Calculated properties

PBEsol gives AgAuAs2O4 (Pm) a largest normal-mode wavenumber at the simulation cell's Brillouin-zone center of 681.7 cm-1. PBEsol predicts that manganous oxide (MnO) (Cmc2_1) (-2% biaxial strain in the (001) plane) (remark: doubtful: it relaxed to a cell whose proportions differ from the given one's by over 8%) has a largest normal-mode wavenumber at the simulation cell's Brillouin-zone center of 518.4 cm-1, a largest atomic spin magnetic moment of 3.661 μB, a strain energy of 2.746 meV/atom and a mean in-plane stress (negative in compression) of -1.798 GPa. Measurements on unstrained MnO (Fm-3m) find an ordered moment of 5 μB (for Mn, neutron diffraction).